First-principles data

Compound; Case; Method; Remark; Result
bare Ru(0001) surface; one impact of a neutral 75 eV Ar atom, arriving at 90° to the surface plane, directed at a point 0.1 Å from the highest ruthenium atom, line of approach 0.10 Å from top Ru and 1.48 Å from Ru 2.0 Å down from the top, target at 0 K, depths beneath the host's outermost atom, negative toward the vacuum; r²SCAN molecular dynamics; one trajectory, not a mean; "projectile depth in the 22.7 fs snapshot -1.27 Å; projectile depth in the 29.4 fs snapshot -1.85 Å; projectile depth in the 36.4 fs snapshot -2.48 Å; projectile depth in the 43.3 fs snapshot -3.10 Å; projectile depth in the 50.2 fs snapshot -3.72 Å"
reconstructed, unterminated β-Si3N4(0001) slab; one impact of a neutral 75 eV Ar atom, perpendicular incidence, aimed at a spot 0.1 Å from the uppermost Si, trajectory missing an Si 0.6 Å below the top by 0.10 Å and an N at the top by 1.66 Å, substrate temperature 0 K, depths below the highest host atom, negative above it; r²SCAN molecular dynamics; "the slab is thin for this impact; one trajectory, not a mean"; "projectile depth in the 34.6 fs snapshot -0.21 Å; projectile depth in the 61 fs snapshot -0.68 Å; projectile depth in the 84.7 fs snapshot -1.22 Å; projectile depth in the 108.2 fs snapshot -1.81 Å; projectile depth in the 130.5 fs snapshot -2.39 Å"
monolayer of MoS2; one impact of a neutral 25 eV Ne atom, incident along the normal, on a line that passes 1.44 Å from S at the top and 1.89 Å from S at the top, slab at 0 K, depths below the host's highest atom, negative above it; r²SCAN molecular dynamics; one trajectory, not a mean; "projectile depth in the 0.8 fs snapshot -2.92 Å; projectile depth in the 5 fs snapshot -2.27 Å; projectile depth in the 9.3 fs snapshot -1.62 Å; projectile depth in the 13.7 fs snapshot -0.98 Å; projectile depth in the 16.6 fs snapshot -0.59 Å; projectile depth in the 18.7 fs snapshot -0.34 Å"
bare Si(100), with buckled dimers (p(2×2)); one impact of a neutral 25 eV Kr atom, incident along the normal, on a line that passes 1.79 Å from Si at the top and 0.84 Å from Si 1.4 Å below the top, slab at 0 K, depths below the host's highest atom, negative above it; r²SCAN molecular dynamics; one trajectory, not a mean; "projectile depth in the 50.7 fs snapshot 0.02 Å; projectile depth in the 57.9 fs snapshot 0.38 Å; projectile depth in the 125.9 fs snapshot 1.70 Å; projectile depth in the 251.9 fs snapshot 1.73 Å; projectile depth in the 347.9 fs snapshot 0.01 Å; projectile depth in the 419.9 fs snapshot -1.93 Å"